Crystal; Case; Method; Remark; Result
(101) surface of α-cristobalite SiO2 with 4.9 Q³ silanols/nm²; "band of the antisymmetric C-H stretch of CH3 bonded to N (the lower in wavenumber of 2 such; 4 modes per cell) at the reacting site after the step O-SiMe3* + SiH(NMe2)3 → O-SiH(NMe2)2* + SiMe3(NMe2) (earlier: SiMe3(NMe2) binds at O-H and loses NMe2 as HNMe2), slab model with a cell area of 1.6 nm²"; rev-vdW-DF2; the product may have lower forms; mean bond length ⟨r⟩ of the stretching bonds 1.107 angstrom
hydroxyl-covered (0001) face of alpha-Al2O3 with 15.3 bridged OH groups/nm²; "band of the symmetric Mo-Cl stretch of Cl bonded to Mo (mixed with the motion of the slab's own bonds; one mode per cell) at the reacting site before the step O-MoCl4* + H2O → O-MoCl3(OH)* + HCl (earlier: MoCl5 binds at O-H and loses Cl as HCl), slab model with a cell area of 1.4 nm²"; rev-vdW-DF2; -; mean bond length ⟨r⟩ of the stretching bonds 2.338 angstrom
H/Si(110) (H-capped everywhere but the reacting site); band of the Si-H stretch of SiH bonded to three Si (2 modes per cell) beside the reacting site before the step BH3(g) → BH2* + H* (at two bonded surface atoms (bare Si and bare Si)), slab model with a cell area of 1.3 nm²; PBEsol; -; mean bond length ⟨r⟩ of the stretching bonds 1.510 angstrom
p(2×2)-O on Ru(0001) at a quarter monolayer in hcp hollows; band of the Mo-Cl stretch of Cl bonded to Mo and Ru (one mode per cell) at the reacting site after the step MoO2Cl2 → MoO2Cl* + Cl*, slab model with a cell area of 1.0 nm²; PBEsol; the product may have lower forms; mean bond length ⟨r⟩ of the stretching bonds 2.365 angstrom
amorphous InGaZnO4 surface with 6.9 OH groups per nm²; "band of the Ga-O stretch of OH bonded to Ga and W (mixed with the antisymmetric W-F stretch of F bonded to W; Ga-F stretch of F bonded to Ga and W; one mode per cell) at the reacting site after the step O-H* + WF6 → O-WF5* + HF, slab model with a cell area of 1.2 nm²"; PBEsol; "one small patch, and a learned potential made the glass; the product may have lower forms"; mean bond length ⟨r⟩ of the stretching bonds 1.964 angstrom
β-Si3N4(0001) with 6.0 NH2 and 6.0 NH per nm²; "band of the N-H stretch of hydrogen-bonded NH2 bonded to Hf and Si (the lower in wavenumber of 2 such; one mode per cell) at the reacting site after the step N-HfCl3* + NH3 → N-HfCl2(NH2)* + HCl (earlier: HfCl4 binds at N-H and loses Cl as HCl), 1.5 nm² cell"; r²SCAN+rVV10; the product may have lower forms; "mean bond length ⟨r⟩ of the stretching bonds 1.034 angstrom; Cartesian interatomic force constant along the bond 33.2 eV/Å²; dHB(H···N) 2.00 angstrom"
clean Mo(110) surface; band of the C-H stretch of CH bonded to two C and Ru (5 modes per cell) at the reacting site after the step RuCp2 → Ru(C5H5)* + C5H5*, slab model with a cell area of 1.1 nm²; PBEsol; the product may have lower forms; mean bond length ⟨r⟩ of the stretching bonds 1.091 angstrom
bare Ir(111); "band of the C-H stretch of CH3 bonded to O (the 3rd highest in wavenumber of 3 such; one mode per cell) at the reacting site before the step OMe* + H* → MeOH (earlier: MeOH dissociates at a bond to H), 1.0 nm² cell"; rev-vdW-DF2; -; mean bond length ⟨r⟩ of the stretching bonds 1.119 angstrom
otherwise H-terminated Si0.25Ge0.75(001)-(2×1); band of the symmetric Si-B stretch of BH2 bonded to two Si (one mode per cell) at the reacting site after the step B2H6(g) → BH3* + BH3(g) (at the two atoms of one dimer (bare Si and bare Si)), slab model with a cell area of 2.5 nm²; rev-vdW-DF2; the product may have lower forms; mean bond length ⟨r⟩ of the stretching bonds 2.072 angstrom
clean W(110) surface; "band of the C-O stretch of CO bonded to Mo (the 2nd highest in wavenumber of 3 such; one mode per cell) at the reacting site after the step Mo(CO)6 → Mo(CO)5* + CO*, slab model with a cell area of 1.1 nm²"; rev-vdW-DF2; the product may have lower forms; mean bond length ⟨r⟩ of the stretching bonds 1.151 angstrom
AlN(10-10), with one OH on each top Al and one H on each top N; band of the O-H stretch of weakly hydrogen-bonded OH bonded to Al (4 modes per cell) at the reacting site before the step O-H* + MoO2Cl2 → O-MoO2Cl* + HCl, 0.9 nm² cell; rev-vdW-DF2; -; mean bond length ⟨r⟩ of the stretching bonds 0.976 angstrom
amorphous HfO2 with 6.7 OH per nm²; "band of the antisymmetric Hf-O stretch of OH bonded to two Hf (the higher in wavenumber of 2 such; one mode per cell) at the reacting site after the step O-HfCl3* + H2O → O-HfCl2(OH)* + HCl (earlier: HfCl4 binds at O-H and loses Cl as HCl), 1.2 nm² cell"; r²SCAN+rVV10; "one small patch, and a learned potential made the glass; the product may have lower forms"; "mean bond length ⟨r⟩ of the stretching bonds 2.076 angstrom; Cartesian interatomic force constant along the bond 7.7 eV/Å²"